r2SCAN ΔSCF predicts that a Li–Y defect pair (LiAl–YAl) in AlN (aluminum nitride) (charge -2, atom: Y with 5 N at 2.08 to 2.74 Å, part of the defect) (remark: such values missed their lab check, which had only other elements) has an Y 3d XPS chemical shift vs. Y on the Al site (q = 0) of -1.29 eV, an Y 3d BE shift due to initial-state effects, relative to the Y-on-Al defect at q = 0 of -1.27 eV and an Y 3d XPS shift due to final-state effects (referenced to yttrium substituting for aluminum in the 0 charge state) of -0.02 eV.
r2SCAN+rVV10 predicts that the band of the antisymmetric Si-O stretch of O bonded to two Si (one mode per cell) at the reacting site after the step O-SiMe3* + SiCl4 → O-SiCl3* + SiMe3Cl (earlier: SiMe3(NMe2) binds at O-H and loses NMe2 as HNMe2) on SiO2(101) (α-cristobalite, 4.9 single silanols/nm²) (1.6 nm² supercell) (remark: not checked against measurements; the product may have lower forms) has an absolute IR intensity A per cell (E-field perpendicular to the surface) of 380 km/mol.
DD-r2SCAN predicts that an Al–S defect pair (AlC–SC) in cubic diamond (carbon) (energetically preferred configuration in each charge state) has an Ω_rel at q = 0 of 18.1 Å³, a lower bound over defect orientations of the formation energy change per unit tensile biaxial strain in the (001) plane, defect charge 0 of -1098 meV/%, an upper bound over defect orientations of the formation energy change per unit tensile biaxial strain in the (001) plane, defect charge 0 of -867 meV/%, a minimum ∂E_form/∂ε over orientations, uniaxial tension along [110] with lateral relaxation, charge state 0 of -724 meV/% and a maximum ∂E_form/∂ε over orientations, uniaxial tension along [110] with lateral relaxation, charge state 0 of -364 meV/%.
DFT (r2SCAN) gives a B–Sc defect pair (BMg–ScMg) in MgO (magnesium oxide) (charge +1, Cs symmetry, local vibrational mode: the highest of 3) (remark: its lab check passed, but had no case like this) a harmonic frequency ω of 780 cm-1 and a harmonic vibrational frequency with the defect's ¹¹B replaced by ¹⁰B of 806 cm-1.
DFT (PBEsol) gives an isolated Mn atom adsorbed on the bare (10-10) facet of wurtzite ZnO (remark: the same calculation in r2SCAN+rVV10 missed its lab check on metal adatoms; the adatom is metastable, as it's lower once it enters or rearranges the surface) an energy of adsorption from the free atom (negative for stable adsorption) of -2.579 eV.
DFT (r2SCAN) gives C on Si's site next to Ti on Si's site in beta-Si3N4 (P63/m) (net spin 0 μB at charge 0 and 1 μB at charge -1, in a metastable form at charge -1) (remark: such values missed their lab check) an emission FWHM at 0 K for electron capture in charge state 0 of 0.54 eV and a FWHM at 0 K of the luminescence from hole capture by a centre of charge -1 of 0.55 eV.
r2SCAN with semicore states predicts that an O atom (bonded to 3 In and 1 Zn at 1.95 to 2.21 Å) in non-crystalline In–Ga–Zn oxide with [In]:[Ga]:[Zn] = 3:1:1 (non-defective cell, melt-quench realization 6) (remark: such values missed their lab check; a learned potential made the glass) has a ¹⁷O quadrupolar coupling constant C_Q of -1.52 MHz.
ωB97M-V/C-PCM//B3LYP-D4 gives the aqueous cleavage of the Si-O bond of Si(OSiH3)2(CH3)-OSiH3 (a cluster model of a low-k organosilicate) by water (helped by F⁻) (microsolvated by 3 extra waters, 1 mol/L etchant, associative route) (remark: this method missed its lab check) a ΔG of the first intermediate (adduct) vs. separated reactants at 25 °C of 65.0 kJ mol⁻¹, a free energy of the second transition state (2 hydrogen transfers) with respect to the isolated reactants at 25 °C of 89.3 kJ mol⁻¹, a relative free energy at 25 °C of the adduct formed as the second intermediate, with the sum of the isolated reactants set to zero of 76.4 kJ mol⁻¹ and a G(TS3, Si-O breaking + H transfer) − G(separated reactants) at 25 °C of 79.2 kJ mol⁻¹.
r2SCAN on r2SCAN+rVV10 geometries predicts that a surface Zn atom (bonded to 3 S, and to Cl of the adsorbate; 2.1 Å below the adsorbate-free surface's top heavy atom) beside reacted HfCl4 (turned into Cl4H2HfS (with H2S from the slab, on S and Zn)) on zb-ZnS(110) with one H2S per outermost Zn, 1/3 dissociated into SH + H (surface coverage 0.82 nm⁻²) (remark: the surface is metastable, as it has a lower form; other products may be lower) has a ground-state partial charge on Zn from Bader analysis of 0.97 e and a Bader charge of Zn with the core hole (hole charge included) of 1.46 e.
DFT (r2SCAN) gives an O atom (bonded to 2 In and 2 Zn; 3.15 Å from the defect) at an O vacancy holding one H (charge -1; as H on metal; the missing O was bonded to 3 In and 1 Zn; nearest metals In at 2.0 Å, In at 2.0 Å, Zn at 2.3 Å, In at 2.5 Å and In at 3.7 Å) in amorphous In-Ga-Zn oxide (In:Ga:Zn = 5:1:3) (remark: not checked against measurements; a learned potential made the glass; it may ionize in a larger cell; metals trap two of the electrons, and in HSE06 such forms are almost never as stable as charge +1; without the cell's charged background, about 0.2 eV higher per unit of positive charge; with the core hole its sign may differ) an initial-state ΔBE(O 1s) vs. the O mean in the defect-free film of -0.04 eV and an O 1s BE shift (initial state only, same atom, defective minus pristine) of -0.10 eV.
hybrid DFT (HSE06) gives a Mg–Ta defect pair (MgHf–TaHf) in monoclinic hafnia (energetically preferred configuration in each charge state) (remark: the supercell may bias an open shell's anisotropy; not checked against measurements) a sensitivity of the defect formation energy to biaxial tensile strain in the (001) plane, charge state -2, electron chemical potential at the VBM of -21 meV/% and a strain derivative of the defect formation energy under uniaxial tension along [100], charge state -2, Fermi level at the VBM of -77 meV/%.
binary-encounter-Bethe (BEB) theory on G0W0 levels//ωB97X-D3(BJ) gives gaseous CuCl(C2H4) (name: chloro(ethylene)copper) (remark: not checked against measurements) a Maxwellian electron-impact ionization rate coefficient at Te = 2 eV of 3.1e-16 m³/s, a Maxwellian electron-impact ionization rate coefficient at Te = 3 eV of 2.4e-15 m³/s, a Maxwellian electron-impact ionization rate coefficient at Te = 5 eV of 1.5e-14 m³/s and a Maxwellian electron-impact ionization rate coefficient at Te = 10 eV of 7.6e-14 m³/s.
DFT (r2SCAN) predicts that a B–vacancy defect pair (BGa–VN) in GaN (gallium nitride) (charge +3, Cs symmetry, local vibrational mode: the 9th highest of 9, in a phonon gap) has a fractional contribution to the mode's kinetic energy from the larger contributor of 2 nitrogen atoms 1.52 Å from the defect's boron of 0.21, a fraction of the mode's kinetic energy localized on the defect's B atom of 0.20, a fraction of the mode's kinetic energy on an N atom 1.52 Å from the defect's B (smaller fraction of 2 such atoms) of 0.19 and a modal KE fraction (N neighbour, 1.53 Å from defect B) of 0.19.
all-electron r2SCAN ΔSCF on r2SCAN+rVV10 geometries gives a Br atom (bonded to In; one of 3 alike) of gaseous indium tribromide (InBr3) (isolated molecule) (remark: its lab check passed, but lacked some of these elements) a Br 3d5/2 binding energy shift relative to Br bonded to H in gas-phase HBr of -1.25 eV.
r2SCAN+rVV10 gives Sc-doped polar orthorhombic ZrO2 (Pca2₁) with Sc on 12.5% of cation sites and charge-compensating vacancies on 3.12% of O sites ((001) film, biaxial strain ε = +2%, one quasi-random cation arrangement in a Zr28Sc4O62 cell) (remark: not checked against measurements; the polar phase is strongly distorted) an average low-frequency dielectric constant at constant strain of 30.1, an out-of-plane static dielectric constant at fixed strain of 37.8, a mean optical dielectric constant of 4.93, a clamped static relative permittivity along a (long axis) of 22.0, a static dielectric tensor component ε22 at constant strain of 30.5 and a static dielectric constant along the polar c axis at fixed strain of 37.8.
hybrid DFT (HSE06) gives a Hf–Hf defect pair (HfAl–HfAl) in alpha-aluminum oxide (#167) (energetically preferred configuration in each charge state) (remark: the spin is unsure; the supercell may bias an open shell's anisotropy; its two charges lie on unlike sites or axes; not checked against measurements) a Fermi level above EV at which the stable charge state changes between +1 and 0, for a hydrostatic volume change of -1.5% of 6.154 eV, a Fermi level above EV at which the stable charge state changes between +1 and 0, for a hydrostatic volume change of +1.5% of 6.052 eV, a thermodynamic transition level ε(+1/0) relative to the valence band maximum under -2% biaxial strain in the (001) plane of 5.821 eV, a thermodynamic transition level ε(+1/0) relative to the valence band maximum under +2% biaxial strain in the (001) plane of 6.134 eV, an ε(+1/0) − E_VBM for the lowest-energy orientation under [100] uniaxial stress at -1% strain of 6.033 eV and an ε(+1/0) − E_VBM for the lowest-energy orientation under [100] uniaxial stress at +1% strain of 6.065 eV.
PBEsol on HSE06 geometries gives a Cl–F defect pair (Cl(C)–F(i)) in 4H-silicon carbide (#186) (4H polytype, charge -1, spin 1/2, on the hexagonal site of C, about C1 symmetry, nucleus: F with 1 Si at 1.77 Å, part of the defect, 2.84 Å from the atom with the most spin) a net unpaired spin inside the atomic Voronoi polyhedron of 0.004 electrons.
DD-r2SCAN gives Rh at the Hf position (RhHf) in ordered Hf0.5Zr0.5O2 (#7) (total spin moment of 1 μB in the 0 charge state and 0 μB in the -1 charge state) (remark: the host also self-traps holes; from an extrapolated curve; such barriers missed their lab check, and real ones can be far lower) a classical thermal barrier for hole capture from the 1D configuration-coordinate model, starting charge state -1 of 0.59 eV.
r2SCAN-D4/SMD//B3LYP-D4 predicts that the aqueous cleavage of the Si-Si bond of SiH(SiH3)2-SiH3 (a cluster model of silicon) by water (4 further explicit waters, in pure water, direct path with no adduct) (remark: this method missed its lab check) has a largest free energy barrier at 25 °C measured from the reactants or any preceding minimum of 140.7 kJ mol⁻¹ and a lg(k/s⁻¹) per bond from Eyring theory in pure H2O at 25 °C of -11.9.
HSE06 on r2SCAN geometries predicts that an O atom (bonded to 1 In and 2 Ga; 3.22 Å from the defect) at interstitial H (charge +1; as a hydroxyl; nearest metals Ga at 2.4 Å, Ga at 2.5 Å, Ga at 2.6 Å, In at 2.8 Å and Ga at 2.8 Å) in amorphous indium gallium oxide with an atomic In:Ga ratio of 1:5 (remark: such values missed their lab check; a learned potential made the glass) has a ¹⁷O quadrupolar coupling constant C_Q of 5.37 MHz.
ωB97M-V//ωB97X-D3(BJ) predicts that the gas-phase proton-transfer reaction Rh(CH2CHCH2)(CO)2 + CH3SH → Rh(CH3S)(CO)2 + CH3CHCH2 has an Eckart tunneling correction factor for the highest transition state at 100 °C of 2.2, an Eckart tunneling correction factor for the highest transition state at 200 °C of 1.6, an Eckart tunneling correction factor for the highest transition state at 300 °C of 1.4 and an Eckart tunneling correction factor for the highest transition state at 400 °C of 1.3.
DFT-LDA predicts that AlN, layered hexagonal, buckling suppressed by constraint, cation-site dopants Mg (16.7%) and Si (16.7%) (-2% biaxial strain relative to the wurtzite phase's (0001) plane, one Al32Mg8Si8N48 SQS cell) (remark: not checked against measurements) has a film energy relative to the wurtzite-type film of 554.8 meV per formula unit.
DFT (PBEsol) gives AlN, layered hexagonal, buckling suppressed by constraint, cation-site dopants Be (12.5%) and Sn (12.5%) (fully relaxed, single Al36Be6Sn6N48 SQS) (remark: not checked against measurements) a lattice constant a of 3.294 Å and a lattice parameter c of 4.345 Å.
r2SCAN+rVV10 predicts that layered hexagonal (held flat) GaN with Be on 25% of the cation sites and Hf on 25% of the cation sites (stress-free, one quasi-random Ga24Be12Hf12N48 cell) has a cell volume divided by the number of cation sites of 22.30 Å³ and a c/a axial ratio of 1.417.
r2SCAN+rVV10 gives the reaction Si-H* + InCl3 → Si-InCl2* + HCl (ligand exchange on a hydrogen-ended surface) on 2×1-reconstructed Si(100) surface with each dimer atom capped by a single hydrogen atom (1.18 nm² surface cell) a ZPE contribution to the adsorption energy of the intact reactant of 0.01 eV.
RPBE//rev-vdW-DF2 predicts that the reaction cyclo[CH2CH2CH2CHCHCH]* → chd* + H* on Si/Ti-terminated Ti5Si3(0001) (chd: 1,3-cyclohexadiene) (remark: not checked against measurements; the program warned about an electronic state) has an energy of reaction with all species adsorbed separately of -0.76 eV.
LAK on r2SCAN geometries predicts that a Ga atom (bonded to 5 O; to 6 O without the defect; 2.27 Å from the defect) at an O vacancy (charge +2; the missing O was bonded to 2 In and 1 Ga; nearest metals In at 2.3 Å, Ga at 2.3 Å, In at 2.4 Å, Ga at 3.2 Å and In at 3.4 Å) in amorphous indium gallium oxide with an atomic In:Ga ratio of 3:1 (remark: such values missed their lab check; a learned potential made the glass; includes a lasting rearrangement of the glass) has a nuclear quadrupole coupling constant C_Q of ⁷¹Ga of -23.2 MHz.
HSE06 + one-dimensional multiphonon theory predicts that Sb at the La position (SbLa) in hexagonal lanthana (#164) (total spin moment of 0 μB in the 0 charge state and 1 μB in the -1 charge state) (remark: one charge is never the lowest (negative U); from an extrapolated curve; such values missed their lab check badly, and real capture can be far faster) has a direct multiphonon-emission cross section for conduction-band electron capture at 300 K, q = 0 of 1e-19 cm², a direct multiphonon-emission cross section for conduction-band electron capture at 150 K, q = 0 of 1e-22 cm², a direct multiphonon-emission cross section for conduction-band electron capture at 450 K, q = 0 of 1.4e-18 cm², a direct multiphonon electron capture coefficient at 300 K for the defect in charge state 0 of 1.2e-12 cm³/s and an activation energy of the electron capture cross-section near 300 K, charge state 0 of 0.20 eV.
DFT (r2SCAN) gives Sc at the Ni position (ScNi) in NiSi (nickel monosilicide) (#62) (chemical potentials bounded by the elemental phases or spontaneous vacancy formation, competing compounds not considered) (remark: not checked against measurements) a dissolution energy of Sc from bulk Sc (Ni-rich) of 2.16 eV and a dissolution energy of Sc from bulk Sc (Si-rich) of 1.21 eV.
RPBE//rev-vdW-DF2 predicts that cyclo[C(CH2CH3)CH2CH2CHCH]* splitting into EtCpH* and H* on (100)-oriented Rh (EtCpH: 1-ethylcyclopentadiene) (remark: not checked against measurements) has an energy of reaction with all species adsorbed separately of -0.27 eV.
HISS gives interstitial O near the interface of SiO2 on Si0.5Ge0.5(001) strained to Si (0.8 Å into the Si0.5Ge0.5 from interface 2, bonded to 2 Si at charge 0, bonded to 2 Si at charge -2, Fermi level at the VBM of Si0.5Ge0.5, against O2 molecules) (remark: one site in one model; the defect moves or rebonds away from this site; its depth differs with its charge; not checked against measurements) a formation energy for a defect charge of -1 of -0.87 eV and a formation energy for a defect charge of -2 of 0.10 eV.
BEEF-vdW on rescaled rev-vdW-DF2 geometries predicts that Sc_Al in RuAl(100) (Al-terminated, top-plane site) (remark: the same calculation in rev-vdW-DF2 missed its lab check on pure metals) has a substitution energy of Sc for Al relative to bulk Sc and bulk Al of -0.53 eV and an E_seg (vs. equivalent site 5.8 Å deep, negative when this site is preferred) of -0.77 eV.